| formula | symmetry | system | method | ⟨vF⟩ [10⁵ m/s] |
|---|---|---|---|---|
| Ti | P6/mmm | at p = 3 GPa | PBE | 2.424 |